First-principles data

formula & symmetry & theory & result \\
\hline
Cu$_2$HfTe$_2$Se & #12 & r2SCAN shifted to the HSE06 gap & RI at 589 nm (along b) 3.09; index of refraction at 39° to the a-axis for a wavelength of 589 nm 3.47; principal index of refraction at λ = 589 nm with vibration direction 27° from c 3.90 \\
Ba3Zn2In2Ge4 & P-3m1 & HSE06 hybrid DFT & calculated energy band gap 0.00 eV \\
VCr$_5$Rh$_6$ & #71 & r2SCAN meta-GGA & mean atomic volume 13.6 Å3/atom \\
NH$_4$NaNi$_3$(P$_2$O$_7$)$_2$·2H$_2$O & #15 & r2SCAN+U & enthalpy of formation -1.77 eV atom⁻¹ \\
CaPd$_5$As$_2$ & #71 & r2SCAN meta-GGA & interband contribution to ε$_2$ at 0.5 eV 74; interband contribution to ε$_2$ at 0.75 eV 45; interband contribution to ε$_2$ at 1 eV 26; interband contribution to ε$_2$ at 1.25 eV 18; interband contribution to ε$_2$ at 1.5 eV 16; interband contribution to ε$_2$ at 2 eV 15 \\
KCeNiS3 & Cmcm & r2SCAN meta-GGA & modulus of the nickel nuclear quadrupole coupling e²Qq/h 56.2 MHz; highest nuclear quadrupole resonance frequency of nickel 28.8 MHz \\
Th2Ni17-type Lu$_2$Co$_{17}$ & - & r2SCAN meta-GGA & per-atom electron population of the occupied Lu(5d) states 2.5; occupied Lu 5d band center relative to the Fermi level -3.01 eV; per-atom electron population of the occupied Lu(4f) states 14; occupied Lu 4f band center relative to the Fermi level -4.53 eV; per-atom electron population of the occupied Co(3d) states 7.8; occupied Co 3d band center relative to the Fermi level -2.92 eV \\
TlHg2UCl6 & Fm-3m & r2SCAN+U & total magnetic moment per atom 0.00 Bohr magnetons per atom \\